Computed values

HfTi2In in Pmmm | DFT-PBEsol | bulk resistivity at room temperature 53.7 μΩ cm
PdAg3 in P63/mmc, No. 194 | DFT-r2SCAN | bulk resistivity at room temperature 2.0 μΩ cm